DFT results

r²SCAN predicts that the tetragonal Nb4WSi3(112) surface (I4/mcm, no. 140) has a surface energy per unit area of 2.56 J m⁻².

r²SCAN gives the triclinic Mn2Al13(001) surface (P-1, no. 2) (remark: perhaps lowered by a distortion) a surface energy per unit area of 1.05 J m⁻².

r2SCAN+rVV10 predicts that the tetragonal Zn2SnSiAs4(121) surface (I-4, no. 82) has a surface energy per unit area of 0.90 J m⁻².

r²SCAN gives the (110) surface of HfTiIr (Imma) a surface energy per unit area of 2.44 J m⁻².